Simulation summary

Formula, Space group, Functional, Remark, Result
Si3Ge3N8, Pm, r2SCAN meta-GGA, -, average high-frequency dielectric constant 4.382
ZnMgO2, P4/mmm, PBE+D3, -, average high-frequency dielectric constant 4.336; isotropically averaged refractive index n(λ → ∞) 2.082
AlGaInN3, Cm, GGA-PBEsol, doubtful, average high-frequency dielectric constant 6.182; isotropically averaged refractive index n(λ → ∞) 2.486
Zn4MgO5, Imm2, GGA-PBEsol, doubtful, average high-frequency dielectric constant 4.627; isotropically averaged refractive index n(λ → ∞) 2.151
LiNa3Cl4, Pm-3m, GGA-PBEsol, -, average high-frequency dielectric constant 2.658; isotropically averaged refractive index n(λ → ∞) 1.630; extraordinary minus ordinary refractive index 0.000
InAl3AsSb3, R3m, GGA-PBEsol, doubtful, average high-frequency dielectric constant 12.86; isotropically averaged refractive index n(λ → ∞) 3.586
TiTl2F6, P-3m1, GGA-PBEsol, -, average high-frequency dielectric constant 3.328
LaY3Al4O12, Im-3m, GGA-PBE, -, average high-frequency dielectric constant 4.696